Simulation summary

α-Al2O3 in R-3c, Mg on Al's site next to Mg on Al's site, charge -1, spin 1/2, about C1 symmetry, nucleus: Al with 6 O at 1.83 to 1.95 Å, 1.95 Å from the atom with the most spin
functional: PBEsol on HSE06 geometries
quadrupole coupling constant C<sub>Q</sub>(²⁷Al): 2.65 MHz
Voronoi spin population of the atom: -0.003 electrons